- Cs₅AuAsP (space group R3̄m), 100% unlike-species pairs, R3̄m ordering: LDA (remark: doubtful: it includes the strain energy of another functional's geometry) energy relative to the R3m ordering 0.014 meV atom⁻¹
- Co₅Al (space group P4/mmm): PET-OMat-S (machine-learned potential) (remark: without LO-TO splitting) maximum zone-center phonon frequency (no LO-TO splitting) 326 1/cm
- Mo₂Ru₇Co₃ (space group Pm): r2SCAN+rVV10 electronic DOS in a window of about ±0.4 eV centered on the Fermi energy 0.889 states/eV per atom, near-EF spin polarization -9.35 %, largest local spin magnetic moment μ_spin 1.559 μ_B
- La₂Ni₃MnGe₄ (space group P4̄m2): HSE06 cell volume per atom 17.8 Å3/atom
- Zn₃PrBi₂ (space group P3̄m1), using the Li₃PrBi₂ cell parameters: TASK net magnetization 0.43 μ_B/atom
- MgHfNi₄ (space group F4̄3m): r²SCAN cell volume per atom 12.9 Å3/atom
- LiIrGe2O6 (space group R3): HISS cell volume per atom 9.4 Å3/atom
- Y₂Co₄Si₃P (space group P4mm), -2% [110] uniaxial strain: PET-OMat-S (machine-learned potential) cell volume per atom 14.3 Å3/atom
- TiNb₃W₃Al (space group R3), uniaxially strained by +1.5% along [112̄0], zero transverse strain: MACE-MPA-0 (machine-learned potential) strain-induced change in total energy 3.079 meV atom⁻¹, σ_uniaxial (tensile > 0) 3.853 GPa
- Pt₃Ni₃Zn₂ (space group Pmmm): optB86b-vdW+SOC electronic DOS in a window of about ±0.2 eV centered on the Fermi energy 1.016 states/eV per atom, largest local spin magnetic moment μ_spin 0.406 μ_B, maximum magnitude of the site-projected orbital moment 0.044 μ_B
- Zr3Pt4P4 (space group I-42m): r2SCAN+D3(BJ) (remark: without LO-TO splitting) maximum zone-center phonon frequency (no LO-TO splitting) 333 1/cm
- C₂₀H₁₀N₂ (space group P1̄), at a pressure of 3 GPa: r2SCAN+D3(BJ) computed energy band gap 0.78 eV